First-principles data

According to r2SCAN, MgZn4Se2Te3 (R3m) has a calculated smallest direct gap of 1.249 eV.
According to r2SCAN, orthorhombic Hf3TiIr4 (Imm2) (-1.5% (100) biaxial strain) has a N(E) within ~0.2 eV of EF of 0.628 states/eV per atom, a strain energy per atom of 10.58 meV atom⁻¹ and an average in-plane stress (tensile positive) of -6.723 GPa.